Within r²SCAN molecular dynamics, the recoil ejection of P from the surface of bare GaP(110) (kick along the outward normal to the P atom, which has 4 P-Ga bonds to the surface and lies 2.13 Å below the highest atom, 1.25 nm² cell at 0 K, one trajectory after a recoil of 11.29 eV) is found to have a local magnetic moment in the atomic spheres of the P at 65.72 fs of 0.28 μB, a local magnetic moment in the atomic spheres of the P at 77.92 fs of 0.32 μB, a local magnetic moment in the atomic spheres of the P at 96.17 fs of 0.96 μB, a local magnetic moment in the atomic spheres of the P at 115.81 fs of 1.11 μB and a local magnetic moment in the atomic spheres of the P at 135.89 fs of 1.20 μB. The recoil ejection of P from the surface of bare (110)-oriented InP surface (one trajectory, P atom with 3 P-In bonds to the surface, 0.01 Å down from the highest atom, given 7.278 eV at 25° from the outward surface normal, random unshadowed azimuth, cell area 1.47 nm², T = 0 K) was studied in r²SCAN molecular dynamics, where its local magnetic moment in the atomic spheres of the P at 9.49 fs equals 0.00 μB, its local magnetic moment in the atomic spheres of the P at 18.42 fs equals 0.00 μB, its local magnetic moment in the atomic spheres of the P at 28.58 fs equals 0.20 μB, its local magnetic moment in the atomic spheres of the P at 42.19 fs equals 0.80 μB, its local magnetic moment in the atomic spheres of the P at 57.36 fs equals 0.90 μB and its local magnetic moment in the atomic spheres of the P at 79.19 fs equals 1.04 μB.